(101̄0)-oriented Sc₄Rh₂CuZn surface (R3̄m), 5.3 Å film by r²SCAN → surface energy 1.59 J m-2
ZrS2 (P21/m), (100) surface, 4.8 Å film by HSE06 → surface energy 0.13 J m-2
(112̄0)-oriented W₂MoSiC₄ surface (P3m1), 6.2 Å film by PBEsol (remark: doubtful: the cell isn't fully relaxed) → surface energy 1.56 J m-2
(110)-oriented TiMoSn surface (I4/mmm), 8.9 Å film by PBEsol → surface energy 1.71 J m-2
cesium strontium chloride (CsSrCl₃) (P4/mbm), (100) slab, 3.9 Å film by PET-OMAD-S (machine-learned potential) → surface energy 0.25 J m-2
(0001)-oriented Pt₃In surface (P6₃/mmc), 4.6 Å film by WC (remark: doubtful: it includes the strain energy of another functional's geometry) → surface energy 1.55 J m-2
(101)-oriented MoCu surface (P4/mmm), 8.7 Å film by LDA → surface energy 2.56 J m-2
(100)-oriented YNi₄Sn₆ surface (I4̄2m), 10.1 Å film by PBEsol → surface energy 1.00 J m-2
(110)-oriented Ti₄Nb₄Rh surface (I4/mmm), 13.6 Å film by SG4 (remark: doubtful: it includes the strain energy of another functional's geometry) → surface energy 2.37 J m-2
(100)-oriented Ga₅N₂P₂As surface (Imm2), 7.3 Å film by LDA (remark: doubtful: it includes the strain energy of another functional's geometry) → surface energy 0.96 J m-2
Tm2Au2In (P4/mbm), (100) surface, 3.9 Å film by LDA (remark: doubtful: it includes the strain energy of another functional's geometry) → surface energy 1.21 J m-2
PdNiTe (Pnma), (010) surface, 9.4 Å film by PBEsol → surface energy 1.01 J m-2
(112̄0)-oriented LaGa₂Si₂ surface (P3̄m1), 12.8 Å film by LDA (remark: doubtful: it includes the strain energy of another functional's geometry) → surface energy 1.03 J m-2
(010)-oriented V₃WRu₂ surface (Cmmm), 19.1 Å film by HSE06 (remark: doubtful: it includes the strain energy of another functional's geometry) → surface energy 3.14 J m-2
Mg3RhCu2In3 (P-62m), (10-10) surface, 19.7 Å film by MACE-MPA-0 (machine-learned potential) → surface energy 0.73 J m-2
rubidium metaphosphate (RbPO₃) (P2₁/c), (001) slab, 12.0 Å film by r2SCAN+D3(BJ)-ATM → surface energy 0.34 J m-2
(100)-oriented Ti₂IrGe₂ surface (P4/mnc), 9.6 Å film by PET-OMat-S (machine-learned potential) → surface energy 1.40 J m-2
(110)-oriented AuO surface (P2₁/c), 14.0 Å film by r2SCAN+D3(BJ) → surface energy 1.37 J m-2
(311)-oriented L12 TaCo₃ surface, 4.3 Å film by PBEsol → surface energy 3.23 J m-2
Ta2Pt4Ni3 (C2/m), (001) surface, 22.6 Å film by HISS (remark: doubtful: it includes the strain energy of another functional's geometry) → surface energy 2.62 J m-2
(001)-oriented CoNi₄ surface (I4/m), 3.5 Å film by LDA (remark: doubtful: it includes the strain energy of another functional's geometry) → surface energy 3.18 J m-2
(112̄0)-oriented LaFe₂Si surface (R3̄m), 6.1 Å film by r²SCAN → surface energy 1.51 J m-2
(001)-oriented Ca₃RhCu surface (Pmmn), 19.4 Å film by PBEsol → surface energy 0.68 J m-2
(110)-oriented Ca₂Mg₃Y surface (P4/mmm), 8.1 Å film by HISS (remark: doubtful: it includes the strain energy of another functional's geometry) → surface energy 0.74 J m-2